First-principles data

Calculations on a free-standing 3.1 nm thick (111) film of TiSi2 (Fddd) (with a the shortest axis and c the longest, 50 atomic layers, both faces Si-terminated and cut 0.28 Å above the next Si layer, 300 K, current along [1-10], by projection on atomic spheres) with r²SCAN (remark: partly reconstructed from the ideal cut) yield a fraction of the ballistic conductance carried by layer 1 from the top (Si) of 1.2 %, a fraction of the ballistic conductance carried by layer 2 from the top (Si) of 1.5 %, a fraction of the ballistic conductance carried by layer 3 from the top (Si) of 1.1 %, a fraction of the ballistic conductance carried by layer 4 from the top (Ti) of 6.5 %, a fraction of the ballistic conductance carried by layer 5 from the top (Ti) of 6.1 % and a fraction of the ballistic conductance carried by layer 6 from the top (Si) of 0.6 %. With r²SCAN, we obtain for a free-standing 1.34 nm diameter [100] nanowire of Os2Al3 (I4/mmm) (32 atoms per repeat, as Al19Os13, 300 K, current along the wire, by projection on atomic spheres) (remark: magnetic here, unlike the bulk, perhaps spuriously; functionals differ widely on its moments; its moments gain little, and may vanish with more k-points) a fraction of the ballistic conductance carried by undercoordinated atoms of 83.0 %. Calculations on a substrate-free layer, 0.84 nm thick, parallel to the (101̄0) plane of hexagonal MoP (P6̄m2, no. 187) (asymmetric slab of 6 atomic layers, ordered O adlayer of 9.7 atoms/nm² on the P-terminated top surface, T = 300 K, transport along [0001], projected onto atomic spheres) with r²SCAN yield a ballistic conductance fraction on the O adatoms of 1.4 %, a fraction of the ballistic conductance carried by layer 1 from the top (P) of 0.7 %, a fraction of the ballistic conductance carried by layer 2 from the top (Mo) of 19.6 %, a fraction of the ballistic conductance carried by layer 3 from the top (P) of 1.2 %, a fraction of the ballistic conductance carried by layer 4 from the top (Mo) of 17.6 % and a fraction of the ballistic conductance carried by layer 5 from the top (P) of 3.0 %. With r²SCAN, we obtain for a substrate-free layer, 1.49 nm thick, parallel to the (110) plane of cubic AuAl₂ (Fm3̄m, no. 225) (7-layer slab at 300 K, current in the [11̄0] direction, from site projections within atomic spheres) a fraction of the ballistic conductance carried by layer 1 from the top (Al/Au) of 17.0 %, a fraction of the ballistic conductance carried by layer 2 from the top (Al/Au) of 13.5 %, a fraction of the ballistic conductance carried by layer 3 from the top (Al/Au) of 13.3 % and a fraction of the ballistic conductance carried by layer 4 from the top (Al/Au) of 12.5 %. With r²SCAN, we obtain for a substrate-free layer, 1.06 nm thick, parallel to the (011̄2) plane of trigonal Pt₂Al₃ (P3̄m1, no. 164) (15-layer slab at 300 K, current in the [21̄1̄0] direction, from site projections within atomic spheres) a fraction of the ballistic conductance carried by layer 7 from the top (Al) of 1.2 % and a fraction of the ballistic conductance carried by layer 8 from the top (Al/Pt) of 15.4 %. With r²SCAN, we obtain for a substrate-free layer, 1.76 nm thick, parallel to the (101) plane of tetragonal Ta₂Si (I4/mcm, no. 140) (27 atomic layers, Ta termination top and bottom, bulk-truncated d12(Ta–Si) = 0.34 Å, 300 K, I ∥ [11̄1̄], site-projected within atomic spheres) a fraction of the ballistic conductance carried by layer 25 from the top (Ta) of 7.4 %, a fraction of the ballistic conductance carried by layer 26 from the top (Si) of 1.0 % and a fraction of the ballistic conductance carried by layer 27 from the top (Ta) of 9.3 %. Calculations on a free-standing 2.04 nm diameter [100] nanowire of Ta (Im-3m) (60 atoms per repeat, 300 K, current along the wire, by projection on atomic spheres) with r²SCAN yield a fraction of the ballistic conductance carried by undercoordinated atoms of 46.0 %. With r²SCAN, we obtain for a substrate-free layer, 1.88 nm thick, parallel to the (101) plane of tetragonal Al₃Hf (I4/mmm, no. 139) (D0_22, 21-layer slab, both surfaces Al-terminated, cleavage plane 0.90 Å above the next Al plane, T = 300 K, transport along [010], atomic-sphere projection) (remark: partly reconstructed from the ideal cut) a fraction of the ballistic conductance carried by layer 1 from the top (Al) of 3.3 %, a fraction of the ballistic conductance carried by layer 2 from the top (Al) of 1.4 %, a fraction of the ballistic conductance carried by layer 3 from the top (Hf) of 14.5 %, a fraction of the ballistic conductance carried by layer 4 from the top (Al) of 1.6 %, a fraction of the ballistic conductance carried by layer 5 from the top (Al) of 1.8 % and a fraction of the ballistic conductance carried by layer 6 from the top (Al) of 1.2 %. With r²SCAN, we obtain for a substrate-free layer, 3.1 nm thick, parallel to the (0001) plane of trigonal Pd₂Al₃ (P3̄m1, no. 164) (30 atomic layers, Al termination top and bottom, bulk-truncated d12(Al–Pd) = 1.02 Å, 300 K, I ∥ [112̄0], site-projected within atomic spheres) a fraction of the ballistic conductance carried by layer 13 from the top (Al) of 1.2 %, a fraction of the ballistic conductance carried by layer 14 from the top (Pd) of 6.9 % and a fraction of the ballistic conductance carried by layer 15 from the top (Al) of 1.3 %. Calculations on a substrate-free layer, 1.3 nm thick, parallel to the (0001) plane of hexagonal TaN (P6̄m2, no. 187) (thickness 9 atomic layers, two Ta-terminated surfaces, plus an ordered top-side H adlayer, areal density 6.7 at./nm², T = 300 K, I ∥ [112̄0], resolved by atomic-sphere weights) with r²SCAN (remark: a slightly lower magnetic state may exist) yield a ballistic conductance fraction on the H adatoms of 0.0 %, a fraction of the ballistic conductance carried by layer 1 from the top (Ta) of 7.7 %, a fraction of the ballistic conductance carried by layer 2 from the top (N) of 0.8 %, a fraction of the ballistic conductance carried by layer 3 from the top (Ta) of 2.3 %, a fraction of the ballistic conductance carried by layer 4 from the top (N) of 0.2 % and a fraction of the ballistic conductance carried by layer 5 from the top (Ta) of 2.7 %. With r²SCAN, we obtain for a suspended 0.96 nm diameter [100]-oriented nanowire of cubic Mo₃Si (Pm3̄n, no. 223) (periodic Mo₁₈Si₆ cell of 24 atoms, current parallel to the wire at 300 K, weighted by atomic-sphere projections) (remark: magnetic here, unlike the bulk, perhaps spuriously) a fraction of the ballistic conductance carried by undercoordinated atoms of 87.0 %. Calculations on a substrate-free layer, 1.13 nm thick, parallel to the (101̄1) plane of hexagonal NbSi₂ (P6₂22, no. 180) (29-layer slab, Si-terminated on both sides, outermost Si–Si interlayer spacing 0.67 Å before relaxation, transport along [12̄10] at 300 K, projected onto atomic spheres) with r²SCAN (remark: partly reconstructed from the ideal cut) yield a fraction of the ballistic conductance carried by layer 13 from the top (Si) of 0.8 %, a fraction of the ballistic conductance carried by layer 14 from the top (Nb) of 8.0 %, a fraction of the ballistic conductance carried by layer 15 from the top (Nb) of 6.9 %, a fraction of the ballistic conductance carried by layer 16 from the top (Nb) of 8.9 %, a fraction of the ballistic conductance carried by layer 17 from the top (Si) of 0.7 % and a fraction of the ballistic conductance carried by layer 18 from the top (Si) of 0.4 %.